At the r2SCAN level, CuAgBaSb₂ (space group P4/nmm, tetragonal) shows a unit-cell parameter a of 4.772 Å and a c lattice constant of 11.08 Å. According to r2SCAN, Hf3Co2Au3 (space group P-62m) has a unit-cell parameter a of 6.969 Å, a c lattice constant of 3.192 Å, a crystal density of 15.39 g/cc, a ⟨dNN⟩ of 2.668 Å and an average distance between Au and its 12 nearest neighbours of 2.941 Å.